Computed values

Ru(0001)-(2×2) with 0.25 ML of O in hcp sites, surface Ru atom (bonded to H and 9 Ru; 1.2 Å below the adsorbate-free surface's top heavy atom; one of 2 alike) beside reacted SiH4 (split into SiH2 (on Ru) and 2 × H (on Ru)), adsorption density 0.99 nm⁻² | PBEsol ΔSCF on r²SCAN+rVV10 geometries (remark: its lab check passed, but had no case like this; other products may be lower) | Ru 3d5/2 binding energy (referenced to the Fermi level, calibrated to one measured line): 279.54 eV | Ru 3d5/2 core-level shift with respect to the substrate line: -0.45 eV